HSE06 gives Si incorporated on the As sublattice adjacent to a Ga vacancy defect (SiAs–VGa) in zinc-blende gallium arsenide [F-43m] (charge -1, spin 1/2, about Cs symmetry, nucleus: As with 3 Ga at 2.42 to 2.46 Å, 3.74 Å from the atom with the most spin, mean of 2 alike) (remark: this charge is never the stable one; the isotropic part lacks core polarization; in a test radical the isotropic part was over 25% off the all-electron value) a ⁷⁵As isotropic hfcc of 105 MHz and an axial component T of the As-75 hyperfine tensor (A∥ = a_iso + 2T) of 10.3 MHz.